DFT results

At the r2SCAN ΔSCF on r2SCAN+rVV10 geometries level, a C atom (bonded to 2 H, N and C; one of 4 alike) of intact adsorbed Hf(NEtMe)4 on a-Al2O3 (7.2 OH/nm²) (coverage 0.45 per nm²) (remark: its lab check passed, but had no case like this; one small patch, and a learned potential made the glass; the surface is metastable, as it has a lower form; at best metastable, as a reacted form is lower) shows a C 1s BE (vs. E_vac of the adsorbate-free surface, one-point calibration to experiment) of 290.59 eV. According to PBEsol ΔSCF on r2SCAN+rVV10 geometries, a C atom (in C4H10AlO; bonded to 3 H and C; one of 2 alike) of the adsorbed product of the step N-H* + AlMe2(OiPr) → N-AlMe(OiPr)* + CH4 on TiN(111) with a complete NH monolayer at the would-be N positions (coverage 1.08 per nm²) (remark: its lab check passed, but had no case like this; an idealized termination; the product may have lower forms; the hole is probably overscreened in this small cell) has an EB(C 1s) (EF = 0, calibrated to one experimental line) of 285.89 eV. At the RPBE ΔSCF on r2SCAN+rVV10 geometries level, a C atom (bonded to 2 H, N and C; one of 6 alike) of intact adsorbed Ta(NtBu)(NEt2)3 on bare Ir(111) (coverage 0.63 per nm²) (remark: its lab check passed, but had no case like this) shows an EB(C 1s) (EF = 0, calibrated to one experimental line) of 284.86 eV. At the PBEsol ΔSCF on r2SCAN+rVV10 geometries level, a C atom (in C5H5Ni; bonded to H and 2 C; one of 3 alike) of the adsorbed product of the step N-H* + NiCp2 → N-Ni(C5H5)* + CpH on NH2- and NH-covered beta-phase Si3N4(0001) (6.0 and 6.0 per nm², respectively) (coverage 0.67 per nm²) (remark: its lab check passed, but had no case like this; the product may have lower forms) shows a C 1s BE (vs. E_vac of the adsorbate-free surface, one-point calibration to experiment) of 287.18 eV. According to r2SCAN ΔSCF on r2SCAN+rVV10 geometries, a C atom (in C5H7NiO2; bonded to O and 2 C; one of 2 alike) of the adsorbed product of the step O-H* + Ni(acac)2 → O-Ni(acac)* + Hacac on α-cristobalite SiO2(101) with 4.9 Q³ silanols/nm² (coverage 0.61 per nm²) (remark: its lab check passed, but had no case like this; the product may have lower forms) has a C 1s BE (vs. E_vac of the adsorbate-free surface, one-point calibration to experiment) of 292.69 eV. According to r2SCAN ΔSCF on r2SCAN+rVV10 geometries, a C atom (in C9H21O3Ti; bonded to H, O and 2 C; one of 3 alike) of the adsorbed product of the step O-H* + Ti(OiPr)4 → O-Ti(OiPr)3* + iPrOH on (001)-oriented monoclinic ZrO2 after surface hydroxylation (7.5 × 10¹⁴ OH/cm² in bridging sites) (coverage 0.93 per nm²) (remark: its lab check passed, but had no case like this; the product may have lower forms) has a C 1s BE (vs. E_vac of the adsorbate-free surface, one-point calibration to experiment) of 291.35 eV. According to RPBE ΔSCF on r2SCAN+rVV10 geometries, a C atom (bonded to 3 H and Pt; one of 3 alike) of intact adsorbed Pt(MeCp)Me3 on pristine ruthenium (0001) substrate (coverage 0.99 per nm²) (remark: its lab check passed, but had no case like this; partly dissociated, with a bond stretched by over 18%; at best metastable, as a reacted form is lower) has an EB(C 1s) (EF = 0, calibrated to one experimental line) of 283.31 eV. At the r2SCAN ΔSCF on r2SCAN+rVV10 geometries level, a C atom (in CH3; bonded to 3 H, and to 3 Co of the surface) of the adsorbed product of the step InMe3 → InMe2* + Me* on bare Co(0001) (coverage 1.19 per nm²) (remark: its lab check passed, but had no case like this; the product may have lower forms) shows an EB(C 1s) (EF = 0, calibrated to one experimental line) of 283.74 eV. According to r2SCAN ΔSCF on r2SCAN+rVV10 geometries, a C atom (bonded to H, N and C, and to C of the surface; one of 2 alike) of intact adsorbed pyridine on bare 4H-SiC(11-20) (coverage 0.93 per nm²) has a C 1s BE (vs. E_vac of the adsorbate-free surface, one-point calibration to experiment) of 290.99 eV, a ΔBE(C 1s) vs. the substrate peak of 3.18 eV, an initial-state term of ΔEB(C 1s) relative to the substrate line of 2.36 eV and a final-state relaxation term in BE(C 1s) − BE(substrate C 1s) of 0.82 eV. According to r2SCAN ΔSCF on r2SCAN+rVV10 geometries, a C atom (in C4O4W; bonded to O and W, and to 3 W of the surface; one of 2 alike) of the adsorbed product of the step W(CO)5* → W(CO)4* + CO* (earlier: W(CO)6 dissociates at its bond to CO) on bare W(110) (coverage 0.88 per nm²) (remark: its lab check passed, but had no case like this; the product may have lower forms) has an EB(C 1s) (EF = 0, calibrated to one experimental line) of 284.30 eV. According to r2SCAN ΔSCF on r2SCAN+rVV10 geometries, a C atom (bonded to 3 H and C; one of 2 alike) of intact adsorbed iPrOH on bare Cu2O(111) surface (coverage 0.81 per nm²) (remark: its lab check passed, but had no case like this; another termination may be more stable; the surface is metastable, as it has a lower form; includes a rearrangement of the slab) has a C 1s BE (vs. E_vac of the adsorbate-free surface, one-point calibration to experiment) of 290.29 eV. According to PBEsol ΔSCF on r2SCAN+rVV10 geometries, a C atom (in C2H6In; bonded to 3 H and In; one of 2 alike) of the adsorbed product of the step InMe3 → InMe2* + Me* on clean wurtzite ZnO(10-10) (coverage 0.75 per nm²) (remark: its lab check passed, but had no case like this; the product may have lower forms) has a C 1s BE (vs. E_vac of the adsorbate-free surface, one-point calibration to experiment) of 289.10 eV.